| Crystal | Space group | System | Theory | Remark | Ω_rel for q = -3 with EF at the valence-band maximum [Å^3] | Relaxation volume ΔV_rel of the -3 charge state, Fermi energy at the conduction band edge [Å^3] | Biaxial strain coefficient of the formation energy ((001) plane, tensile strain positive) in charge state -3, Fermi energy at the valence-band maximum [meV/%] | dE_f/dε (uniaxial stress ∥ [100], tensile ε > 0, q = -3, EF = E_VBM) [meV/%] |
|---|---|---|---|---|---|---|---|---|
| o-HfO2 | Pca21 | La_{Hf}–Mg_{Hf} pair, in its lowest form at each charge | DFT (r2SCAN) | the pair may not be bound; not checked against measurements | 16.4 | 11.0 | -279 | -11 |